DFT results

crystal & symmetry & functional & result \\
\hline
CoSb$_3$P$_6$O$_{24}$ & P1 & r2SCAN+U & NN P–O separation 1.48 angstrom; NN Co–O separation 1.91 angstrom; NN Sb–O separation 1.95 angstrom \\
MnCr$_{14}$V & Cmmm & r²SCAN & average Bader volume of V 11.5 Å³; average Bader volume of Cr 13.1 Å³; average Bader volume of Mn 14.0 Å³ \\
InCuAg$_2$ & I$\bar{4}$m2 & r²SCAN & volume-normalized absorption cross section of a small nanosphere in water (400–700 nm) 21 μm²/μm³; volume-normalized absorption cross section of a small nanosphere in water (700–1350 nm) 1.8 μm²/μm³ \\
NiCo$_3$ & R$\bar{3}$m & r²SCAN & Re(ε) at 633 nm -12; imaginary relative permittivity (2nk) at 633 nm 21 \\
Ca2TaN3 & Cmce & r²SCAN & computed minimum direct energy gap 2.41 eV; computed energy gap including spin-orbit interaction 2.41 eV \\
Ga$_3$O$_3$N & Pm & r²SCAN & average Bader volume of Ga 9.1 Å³; average Bader volume of O 14.6 Å³; average Bader volume of N 18.0 Å³ \\
PdIn6Sn2 & Amm2 & r²SCAN & average net Bader charge per Pd atom -0.88 e; average net Bader charge per In atom 0.22 e; average net Bader charge per Sn atom -0.23 e \\
C$_{16}$H$_{14}$O$_6$Zn & P2$_1$ & r2SCAN+rVV10 & B$_0$ 20 GPa \\
HgPdNa & Imma & r²SCAN & NN Pd–Hg separation 2.76 angstrom; NN Na–Pd separation 3.04 angstrom \\
Mn$_2$CuBa$_2$F$_{14}$ & C2/c & r2SCAN+U & volume magnetization μ$_{0M}$ 0.22 T \\
ScLaTeO$_6$ & P$\bar{3}$1c & r²SCAN & ΔE(VB1–VB2) 0.00 eV \\
MgCa$_2$SbO$_6$ & P2$_1$/c & r²SCAN & Ca-site V$_{zz}$ -1.88 ×10²¹ V/m²; Ca quadrupolar asymmetry parameter η$_Q$ 0.24; unsigned quadrupole coupling constant (QCC) of Ca 1.86 MHz; highest NQR transition frequency for Ca 0.395 MHz; Mg-site V$_{zz}$ 0.44 ×10²¹ V/m²; Mg quadrupolar asymmetry parameter η$_Q$ 0.98 \\